crystal	system	theory	formation energy E<sub>f</sub> of the defect with charge +1 for a Fermi level at the top of the valence band [eV]	formation energy E<sub>f</sub> of the defect with charge 0 for a Fermi level at the top of the valence band [eV]	formation energy E<sub>f</sub> of the defect with charge -1 for a Fermi level at the top of the valence band [eV]	formation energy E<sub>f</sub> of the defect with charge -2 for a Fermi level at the top of the valence band [eV]
chalcopyrite MgSnSb<sub>2</sub>	Nb substitutional on Sn (NbSn), under the most favorable growth conditions for the defect	r2SCAN+rVV10 with HSE06 band edges	2.23	2.41	3.11	4.59